Simulation summary

| formula | case | method | remark | trap energy E_T − E_V for the +1/0 transition, with respect to the a-ZrO2 valence band [eV] |
|---|---|---|---|---|
| O vacancy near the amorphous ZrO2/amorphous Al2O3 interface | d_int = 0.9 Å (in a-Al2O3, from interface #1) | DFT (r2SCAN) | one site in one model; a metastable level in HSE06; includes a wider rearrangement of the stack; the same calculation in HSE06 missed its lab check | 3.02 |